Crystal & Space group & measured & Theory & Remark & Formation energy from the elements [eV atom⁻¹] \\
\hline
strontium aluminum fluoride (SrAlF6) & Fm-3m & - & RPA@r2SCAN & - & -3.30 \\
W2Ti2S7Se & P3m1 & - & r2SCAN+D3(BJ) & - & -1.15 \\
As1 Cu3 O2 Se2 & C2 & - & r2SCAN+D3(BJ)-ATM & - & -0.43 \\
K3BAsP & Cc & - & DFT-PBEsol & - & -0.34 \\
Y-Li-Cu compound Y3LiCu2 & P4/mmm & - & DFT-HSE06 & - & -0.14 \\
cesium calcium magnesium antimonide (Cs2CaMgSb2) & P-4m2 & - & PET-MAD-S 1.6 (machine-learned potential) & - & -0.89 \\
VIr7 & Fm-3m & - & DFT-PBEsol & - & -0.23 \\
cesium rubidium iridium chloride (Cs2RbIrCl6) & Fm-3m & - & vdW-DF3-opt2 & - & -1.61 \\
Nb6C3N2 & C2/m & - & WC & doubtful: it includes the strain energy of another functional's geometry & -0.99 \\
Ni-Al compound Ni2Al3 & I4/mmm & Ni2Al3 (P-3m1): formation enthalpy = -67.5 kcal/mol (298 K) & DFT-HSE06 & - & -0.58 \\
Pb5SSe2Te2 & R-3m & - & PET-OMat-S (machine-learned potential) & - & -0.49 \\
scandium aluminum nitride (ScAl2N3) & Immm & - & RPA@r2SCAN & - & -1.56 \\
Pt-Ni compound PtNi5 & P-6m2 & - & DFT (LDA) & - & 0.09 \\
hafnium tantalum palladium antimonide (HfTaPdSb3) & I212121 & - & DFT-r2SCAN & - & -0.32 \\
NbIrNiAl & F-43m & - & DFT (LDA) & - & -0.53 \\
Sr2GeO4 & I4/mmm & - & DFT-HSE06 & - & -2.53 \\
La-Pt-Cu-Ga compound LaPtCuGa & R3m & - & vdW-DF2 & doubtful: it includes the strain energy of another functional's geometry & -0.58 \\
Mg-Pd-Ag-In compound MgPdAgIn & F-43m & - & MS-B86bl & - & -0.46 \\
tin oxide (SnO2) & I4/m & SnO2 (tetragonal, P42/mnm): formation enthalpy = -580.7 kJ/mol (298 K) & DFT-PBEsol & - & -1.66 \\
Cd2 S3 Se1 Zn2 & P1 & - & WC & - & -0.61 \\
hafnium tin platinum selenide (HfSnPt2Se8) & P2/m & - & r2SCAN+rVV10 & - & -0.68 \\
Ga1 O3 Si1 & P-31m & - & r2SCAN+D3(BJ)-ATM & - & -2.49 \\
Cd1 Mg1 S3 Te1 Zn2 & Cm & - & SevenNet-0+D3(BJ) (machine-learned potential) & - & -0.81 \\
palladium tin telluride (PdSnTe2) & R-3m & - & DFT-r2SCAN & - & -0.25 \\